DFT results

Compound & Case & Functional & Remark & Result \\
\hline
Al$_{2}$O$_{3}$ film on the In$_{0.5}$Ga$_{0.5}$As(110) substrate & As atom (bonded to 1 Si at 2.42 Å, 1 Ga at 2.49 Å and 1 In at 2.67 Å; bonded to the added Si; 0.6 Å into the In0.5Ga0.5As from the interface) at a Ga dangling bond (backed by three As) with Si in place of the Ga (charge +1; spin moment 1 μB; 1.0 Å into the In0.5Ga0.5As from the interface) in a stack & HSE06 ΔSCF & atoms' shifts narrowly missed their lab check; one small model of the interface; the alloy is an ordered stand-in; the mean of any spin-split line & ΔE$_{B}$(As 3d) with respect to the mean E$_{B}$ inside the In$_{0.5}$Ga$_{0.5}$As without the defect 0.36 eV \\
CuAu-I ordered In$_{0.5}$Ga$_{0.5}$As & Be at the Ga position adjacent to interstitial H ($\mathrm{Be_{Ga}}$–$\mathrm{H_{i}}$), In and Ga in alternate (001) planes (the real alloy is mostly random), charge 0, atom: As with 1 H at 1.53 Å, 1 Ga at 2.47 Å and 2 In at 2.64 Å, 1.5 Å from the defect & HSE06 ΔSCF on r2SCAN geometries & such values missed their lab check; one k-point can split like atoms by about 0.3 eV & As 3d binding energy shift with respect to the pristine bulk 0.53 eV \\